First-principles data

compound & symmetry & system & functional & remark & thin-film resistivity at 295 K (5 nm thick) [μΩ cm] & thin-film resistivity at 295 K (10 nm thick) [μΩ cm] & thin-film resistivity at 295 K (20 nm thick) [μΩ cm] & thin-film resistivity at 295 K (50 nm thick) [μΩ cm] \\
\hline
Ni₂HfSi₂ & I4/mmm, tetragonal & averaged over orientations, single crystal with fully diffuse surfaces & RPBE + a Boltzmann size-effect model & not checked against measurements; its bulk resistivity comes from a calculation that missed its lab check & 24.8 & 19.5 & 16.7 & 15.1 \\